- LuSi$_{2}$NbO$_{8}$ (#119): DFT-r2SCAN formation energy -3.16 eV per atom
- Mn3Sn (P63/mmc): PET-OMat-S (machine-learned potential) formation energy 0.08 eV per atom
- Ge$_{2}$BiSbTe$_{5}$ (#8): PET-OMAD-S (machine-learned potential) formation energy -0.09 eV per atom
- Sn2SiGe3N8 (Pm): DFT-PBEsol formation energy -0.10 eV per atom
- BiSb$_{3}$Se$_{3}$Te$_{3}$ (#8): PBE+D3(BJ) formation energy -0.21 eV per atom
- CoNiAl2 (P2/m): DFT (LDA) (remark: doubtful: it includes the strain energy of another functional's geometry) formation energy -0.32 eV per atom
- D022 NbAl$_{3}$: optB88-vdW (remark: doubtful: it includes the strain energy of another functional's geometry) formation energy -0.43 eV per atom
- α-TiBr$_{3}$: optB88-vdW (remark: doubtful: it includes the strain energy of another functional's geometry) formation energy -1.62 eV per atom [observed: formation enthalpy -553 kJ/mol (BiI3 type)]